Calculated properties

An O atom (bonded to 1 In and 2 Zn; 2.94 Å from the defect) at an O vacancy holding one H (charge -1; as H on metal; the missing O was bonded to 1 Ga and 2 Zn; nearest metals Ga at 1.6 Å, Zn at 1.7 Å, Zn at 2.3 Å, Zn at 3.1 Å and Zn at 3.2 Å) in a-In–Ga–Zn–O with cation ratio In:Ga:Zn = 1:1:4 was studied in LAK on r2SCAN geometries (remark: such values missed their lab check; a learned potential made the glass; metals trap two of the electrons, and in HSE06 such forms are almost never as stable as charge +1), where its nuclear quadrupole coupling constant C_Q of ¹⁷O equals 4.21 MHz. An O atom (bonded to 2 Ga and 1 Zn at 1.81 to 2.01 Å) in amorphous ternary oxide containing gallium and zinc in a mole ratio of 1 to 1 (pristine structure from quench run 4) was studied in r2SCAN with semicore states (remark: such values missed their lab check; a learned potential made the glass; the sign means little, as η is near 1), where its nuclear quadrupole coupling constant C_Q of ¹⁷O equals 4.94 MHz. An O atom (bonded to 2 Ga and 1 Zn; 2.63 Å from the defect) at an O vacancy holding two H (charge 0; as two H on metals; the missing O was bonded to 3 Ga; nearest metals Ga at 1.7 Å, Ga at 1.9 Å, Ga at 2.1 Å, Zn at 2.9 Å and Ga at 3.0 Å) in amorphous ternary oxide containing gallium and zinc in a mole ratio of 5 to 1 was studied in r²SCAN (remark: such values missed their lab check; a learned potential made the glass), where its nuclear quadrupole coupling constant C_Q of ¹⁷O equals 5.61 MHz and its electric field gradient asymmetry parameter equals 0.39. Within r²SCAN, an O atom (bonded to 4 Zn; 3.47 Å from the defect) at an O vacancy holding two H (charge 0; as two H on metals; the missing O was bonded to 2 In and 2 Zn; nearest metals Zn at 1.8 Å, In at 2.2 Å, In at 2.4 Å, Zn at 2.6 Å and Ga at 3.3 Å) in a-In–Ga–Zn–O with cation ratio In:Ga:Zn = 1:1:2 (remark: such values missed their lab check; a learned potential made the glass) is found to have a nuclear quadrupole coupling constant C_Q of ¹⁷O of -1.85 MHz and an electric field gradient asymmetry parameter of 0.58.